With r2SCAN+rVV10, we obtain for C1 Ce2 N4 (space group P-3m1) a net magnetization of 0.00 μB per atom.
With r2SCAN+rVV10, we obtain for tetragonal CsPb2Br5 a net magnetization of 0.00 μB per atom.